First-principles data

| crystal | system | method | remark | result |
|---|---|---|---|---|
| isolated slab with 8 metal-atom layers built from bulk P21/c HfO2 in the (011) orientation | 2 H2O adsorbed on each surface per 37 Å² cell | r²SCAN+rVV10 | not checked against measurements | mean d(M–O_3c) at the surface 2.08 angstrom; mean Bader charge of 3-coordinate oxygen at the surface -1.31 e; ⟨M–OH⟩ bond length for surface OH on 1 metal center 1.99 angstrom; mean QTAIM charge of surface OH with 1 nearest-neighbour cation -0.67 e; ⟨d_M–OH⟩ for surface μ_2-OH 2.12 angstrom; average q_Bader of surface OH bound to 2 cations -0.67 e |
| t-Hf0.5Zr0.5O2 (101) slab in vacuum (P42/nmc, 10 cation layers) | hkl relative to a 3.6 Å × 3.6 Å × 5.2 Å cell, alternating Hf and Zr cation planes, unpassivated | r²SCAN+rVV10 | not checked against measurements | mean d(M–O_3c) at the surface 2.23 angstrom; mean Bader charge of 3-coordinate oxygen at the surface -1.34 e; mean d(M–O_4c) at the surface 2.20 angstrom; mean Bader charge of 4-coordinate oxygen at the surface -1.33 e |
| a free-standing (011) film of 4 cation layers cut from polar orthorhombic (Pca21) ZrO2 | polar axis c, with 3 H2O taken up on each face and 1 × (H⁺ taken off on the positive face and H⁺ added on the negative face) per 38 Å² cell | r²SCAN+rVV10 | not checked against measurements | ⟨d_M–O⟩ for μ_3-O at the negative polar surface 2.11 angstrom; mean Bader charge on O atoms coordinated to 3 cations on the negatively poled surface -1.32 e; avg. OH–cation bond length (OH bound to 1 cation, negative polar face) 2.09 angstrom; average net Bader charge of 1-fold cation-coordinated OH at the negative polar surface -0.68 e; mean bond distance to the cations for 2-coordinate OH on the negatively polarised face 2.22 angstrom; average net Bader charge of 2-fold cation-coordinated OH at the negative polar surface -0.71 e |